Calculated properties

Q: What does HSE06 on r2SCAN geometries (VASP) give for interstitial lithium at an intrinsic stacking fault on the (111) plane of cubic AlN [F-43m] (+1 charge state, referenced to its preferred bulk site on the energetically favored side of the polar fault) (remark: not checked against measurements; uncertain by about 0.02 eV from the potential step across the fault)?
A: The site energy (1.4 Å from the fault's middle towards the cation face, beside 3 N) is 0.511 eV and the site energy (4.1 Å from the fault's middle towards the cation face, beside 4 N) is -0.003 eV.

Task: estimate the RPBE on rescaled PBEsol geometries result for the Sb impurity on the (111) surface of cubic Cu [Fm-3m] (unreconstructed vicinal (332) surface, close-packed B-type steps (triangular microfacet), terrace width 11.7 Å, one Sb per 7.6 Å of step length, relative to Sb substituting for a surface Cu atom at the terrace center) (remark: not checked against measurements; sensitive to the k-mesh).
Answer: site energy (in place of a step-edge Cu atom) -0.38 eV, site energy (in place of a top-layer Cu atom at the step's foot) 0.87 eV, site energy (attached to the step as an adatom, with the extra Cu atom at the bulk's energy) -0.13 eV and site energy (as an adatom on the terrace, with the extra Cu atom at the bulk's energy) 0.44 eV

Task: estimate the PBEsol on rescaled r2SCAN geometries (VASP) result for S on Au's site at the intrinsic stacking fault on (111) in Au [Fm-3m] (relative to its site in the bulk) (remark: not checked against measurements; a lower structure may be missing).
Answer: site energy (1.2 Å from the fault's middle, in hexagonal stacking) -0.047 eV and site energy (3.6 Å from the fault's middle, in cubic stacking) -0.027 eV

Q: What does HSE06 on r2SCAN geometries (VASP) give for oxygen substituting for silicon at a double Shockley-type stacking fault on (0001), (6,2) in Zhdanov notation, in hexagonal CSi [P63mc] (4H polytype, Zhdanov notation read toward the Si face, charge state 0, relative to the same defect at the bulk h site) (remark: not checked against measurements)?
A: The site energy (0.9 Å from the fault's middle towards the anion face, in cubic stacking) is 0.003 eV and the site energy (1.6 Å from the fault's middle towards the cation face, in cubic stacking) is 0.003 eV.

Q: What does r2SCAN (VASP) give for N on C's site at the intrinsic stacking fault on (111) in C [Fd-3m] (charge +1, relative to its site in the bulk) (remark: not checked against measurements)?
A: The site energy (0.3 Å from the fault's middle, in hexagonal stacking) is 0.020 eV, the site energy (1.8 Å from the fault's middle, in hexagonal stacking) is 0.013 eV, the site energy (2.3 Å from the fault's middle, in cubic stacking) is 0.012 eV, the site energy (3.9 Å from the fault's middle, in cubic stacking) is 0.009 eV and the site energy (10.1 Å from the fault's middle, in cubic stacking) is 0.000 eV.

Q: What does r2SCAN+rVV10 on rescaled PBEsol geometries give for the Si impurity on the (111) surface of cubic Rh [Fm-3m] (unreconstructed vicinal (332) surface, close-packed B-type steps (triangular microfacet), terrace width 12.3 Å, one Si per 8.0 Å of step length, relative to Si substituting for a surface Rh atom at the terrace center) (remark: not checked against measurements; run without spin, though the metal is nearly magnetic)?
A: The site energy (in place of a step-edge Rh atom) is -0.42 eV, the site energy (in place of a top-layer Rh atom at the step's foot) is 0.30 eV, the site energy (attached to the step as an adatom, with the extra Rh atom at the bulk's energy) is -0.11 eV and the site energy (as an adatom on the terrace, with the extra Rh atom at the bulk's energy) is 0.71 eV.

Task: estimate the r2SCAN (VASP) result for scandium on a boron site at a coherent twin boundary (CTB) on (111) in cubic BP [F-43m] (rotation twin, charge state 0, relative to the same site in the bulk) (remark: not checked against measurements; a lower structure may be missing).
Answer: site energy (1.0 Å from the fault's middle towards the anion face, in hexagonal stacking) 0.073 eV, site energy (1.6 Å from the fault's middle towards the cation face, in cubic stacking) -0.178 eV, site energy (3.6 Å from the fault's middle towards the anion face, in cubic stacking) 0.159 eV, site energy (4.3 Å from the fault's middle towards the cation face, in cubic stacking) 0.036 eV and site energy (6.9 Å from the fault's middle towards the cation face, in cubic stacking) 0.003 eV

Q: What does r2SCAN (VASP) give for copper on a scandium site at an antiphase domain boundary lying on (111) in cubic Al3Sc [Pm-3m] (shift vector (1/2)[1-10], taking its bulk site as zero) (remark: not checked against measurements; the reference site may not be converged; a lower structure may be missing)?
A: The site energy (1.2 Å from the fault's middle, beside 11 Al and 1 Sc) is -0.705 eV, the site energy (3.5 Å from the fault's middle, beside 12 Al) is -0.136 eV, the site energy (5.9 Å from the fault's middle, beside 12 Al) is 0.032 eV and the site energy (8.3 Å from the fault's middle, beside 12 Al) is -0.080 eV.